parallel bilayer of CdI2-type ZnBr2 on GaSe sliding from AbbA BcA to AbbA CaB stacking, sites lettered from the bottom, anions in capitals, strained to a common lattice by r2SCAN+rVV10 (remark: not checked against measurements; rough, as the fitted sliding curve is poor) => sliding barrier out of AbbA BcA stacking 12.62 meV per unit cell, sliding barrier per area (out of AbbA BcA stacking) 1.042 meV/Å², barrier to interlayer sliding from the AbbA CaB stacking order 10.99 meV per unit cell
Al2Se3 bilayer of the α-In2Se3 type, fourfold side down over fourfold side up, going from AcBbA BcCaB to AcBbA CaAbC stacking by sliding, sites lettered from the bottom, anions in capitals by optB86b-vdW (remark: not checked against measurements; sensitive to the choice of valence shells; a change to the β form may be easier than sliding) => sliding activation barrier Ea 14.12 meV per unit cell, area-normalized sliding barrier 1.153 meV Å⁻²